Within DFT-r2SCAN, the (110) surface plane of WIrCo2 (#63) (9.1-Å-thick slab) is found to have a surface energy per unit area of 2.61 J/m². The (001) surface of Y4Ge2N (I4/mmm) (15.1 Å film) was studied in optB88-vdW (remark: doubtful: it includes the strain energy of another functional's geometry), where its surface energy per unit area equals 0.95 J/m². Within DFT-r2SCAN, the (100) surface plane of ZnTa2O6 (zinc tantalate) (#44) (11.3-Å-thick slab) is found to have a surface energy per unit area of 1.10 J/m². Within LAK, the (11-20) surface plane of LiBaP (#187) (17.5-Å-thick slab) (remark: doubtful: it includes the strain energy of another functional's geometry) is found to have a surface energy per unit area of 0.74 J/m². Within DFT-PBEsol, the (100) surface plane of In3P2As (#31) (4.2-Å-thick slab) is found to have a surface energy per unit area of 0.52 J/m². Within DFT-HSE06, the (100) surface plane of Al6AsSb5 (#5) (6.4-Å-thick slab) is found to have a surface energy per unit area of 0.67 J/m². Within DFT-HSE06, the (001) surface plane of TlMnCl3 (thallium manganese chloride) (#62) (14.4-Å-thick slab) is found to have a surface energy per unit area of 0.10 J/m². The (0001) surface of NpPd3 (P63/mmc) (7.1 Å film) was studied in DFT (LDA) (remark: doubtful: it includes the strain energy of another functional's geometry), where its surface energy per unit area equals 1.71 J/m². The (10-11) surface of Ti7Ni6 (R-3m) (12.3 Å film) was studied in SevenNet-l3i5 (machine-learned potential), where its surface energy per unit area equals 1.55 J/m². Within DFT-HSE06, the (110) surface plane of Pt5Ag (#123) (5.9-Å-thick slab) (remark: doubtful: it includes the strain energy of another functional's geometry) is found to have a surface energy per unit area of 1.78 J/m². The (010) surface plane of Rb2AgTaS4 (#70) (10.1-Å-thick slab) was studied in DFT (LDA) (remark: doubtful: it includes the strain energy of another functional's geometry), where its surface energy per unit area equals 0.30 J/m². The (010) surface plane of Lu3Ru2Ge3 (#63) (10.5-Å-thick slab) was studied in DFT-HSE06 (remark: doubtful: it includes the strain energy of another functional's geometry), where its surface energy per unit area equals 1.19 J/m². The (010) surface plane of AgF2 (silver(II) fluoride) (#60) (10.6-Å-thick slab) was studied in DFT-HSE06 (remark: doubtful: it includes the strain energy of another functional's geometry), where its surface energy per unit area equals 0.80 J/m². Within vdW-DF2, the (001) surface plane of ScNiGa2 (#63) (6.4-Å-thick slab) (remark: doubtful: it includes the strain energy of another functional's geometry) is found to have a surface energy per unit area of 1.15 J/m². Within DFT-PBEsol, the (110) surface plane of GaGe2Bi (#122) (8.5-Å-thick slab) is found to have a surface energy per unit area of 0.66 J/m². The (11-20) surface plane of TaFeB4 (#191) (9.3-Å-thick slab) was studied in DFT-PBEsol, where its surface energy per unit area equals 2.97 J/m².